We ran HSE06 on ordered ScTe$_{0.5}$S$_{0.5}$ (space group R3m) (+2% biaxial strain in (11-20), no Poisson relaxation) and found that its mean Fermi velocity ⟨v$_{F}$⟩ is 3.217 10⁵ m/s, its strain energy is 11.00 meV per atom and its mean in-plane normal stress in the tension-positive convention is 4.042 GPa.